La3Nb0.2Sb0.8O7 [Cmcm, #63], disordered solid solution by HSE06 → conduction band edge near k = (0, 0.29, 0) relative to the VBM 5.05 eV
CuAlS1.25Se0.75 [I-42d, #122], disordered solid solution by HSE06 → band gap to the lowest conduction band at (0, 0, 1) on the Brillouin zone boundary 3.08 eV
ZnInAlTe4 [I-4], random alloy by HSE06 → band gap to the lowest conduction band at (0.5, 0.5, 0) on the Brillouin zone boundary 2.13 eV
Cu2SiSe2.688S0.312 [Cc], random alloy by HSE06 → band gap to the lowest conduction band at (0, 1, 0) on the Brillouin zone boundary 1.80 eV
La0.875Y0.125VO4 [I41/amd], random alloy by HSE06 → conduction band edge near k = (0, 0, 0.19) relative to the VBM 4.70 eV
Hf0.733Zr0.267S3 [P21/m], random alloy by HSE06 → Eg to the CB edge at Γ 2.00 eV, band gap to the lowest conduction band at (0.5, 0, 0) on the Brillouin zone boundary 2.32 eV, band gap to the lowest conduction band at (0.5, 0, −0.5) on the Brillouin zone boundary 2.46 eV
SnSe0.375Te0.625 [Pnma, #62], disordered solid solution by HSE06 → conduction band edge near k = (0, 0.32, 0) relative to the VBM 1.00 eV, conduction band edge near k = (0, 0.3, 0.24) relative to the VBM 1.04 eV, conduction band edge near k = (0, 0.22, 0) relative to the VBM 1.15 eV, conduction band edge near k = (0, 0.43, 0.1) relative to the VBM 1.23 eV
Hf0.733Ti0.267S3 [P21/m, #11], disordered solid solution by HSE06 → conduction band edge near k = (0.2, 0, −0.05) relative to the VBM 1.90 eV, band gap to the lowest conduction band at (0.5, 0, 0) on the Brillouin zone boundary 2.12 eV, band gap to the lowest conduction band at (0.5, 0, −0.5) on the Brillouin zone boundary 2.13 eV
Ge0.943Pb0.057Te [R3m, #160], disordered solid solution by HSE06 → conduction band edge near k = (0.37, 0, 0.44) relative to the VBM 1.04 eV, band gap to the lowest conduction band at (0, 0, 1.5) on the Brillouin zone boundary 1.07 eV
Sr2Mg0.5Ca0.5WO6 [I4/m, #87], disordered solid solution by HSE06 (remark: The cell didn't keep the structure that is given, since the atoms of one kind of site moved 0.32 Å together, so its values are those of a distorted form) → band gap to the lowest conduction band at (0, 0, 1) on the Brillouin zone boundary 4.61 eV, conduction band edge near k = (0.32, 0.34, 0) relative to the VBM 4.63 eV, conduction band edge near k = (0.17, 0.17, 0) relative to the VBM 4.74 eV, Eg to the CB edge at Γ 4.77 eV
Cu2HgSnTe3.6S0.4 [I-42m, #121], disordered solid solution by HSE06 → band gap to the lowest conduction band at (0.5, 0.5, 0) on the Brillouin zone boundary 0.47 eV
Ca0.75Sr0.25MoO4 [I41/a, #88], disordered solid solution by HSE06 → conduction band edge near k = (0.35, 0.54, 0) relative to the VBM 5.31 eV